polar o-phase (Pca21) Hf0.5Zr0.5O2 (100) film with 6 layers of metal ions and vacuum on both sides, polar direction c, Hf/Zr/Hf/Zr plane sequence, each surface loses 1 O per 26 Å² cell and gains 2 Cl per O lost by r²SCAN+rVV10 (remark: not checked against measurements) => change from the bulk in the spacing between cation layers 1 and 2 (counted from the polarization's positive face) -1.8 %, change from the bulk in the spacing between cation layers 2 and 3 (counted from the polarization's positive face) -0.2 %, change from the bulk in the spacing between cation layers 3 and 4 (counted from the polarization's positive face) -0.2 %, change from the bulk in the spacing between cation layers 4 and 5 (counted from the polarization's positive face) -0.1 %, change from the bulk in the spacing between cation layers 5 and 6 (counted from the polarization's positive face) -1.4 %